DFT results

Crystal & Case & Functional & Remark & Full width at half maximum of the emission band at 0 K for hole capture at charge +1 [eV] \\
\hline
monoclinic hafnia & rhenium-for-hafnium substitution (Re_Hf), net magnetization 1 μB (q = +2), 2 μB (q = +1) & HISS & the host also self-traps holes; such values missed their lab check & 0.52 \\